Calculated properties

We ran DD-RSH-CAM on P at the Mg position (PMg) in tetragonal MgZnSe₂ in P4̄m2, #115 (an ordered alloy) and found that its minimum P–Se interatomic distance in charge state 0 is 2.37 Å, its phosphorus displacement from the lattice site in the 0 charge state is 1.13 Å, its minimum P–Se interatomic distance in charge state -1 is 2.39 Å and its phosphorus displacement from the lattice site in the -1 charge state is 0.88 Å.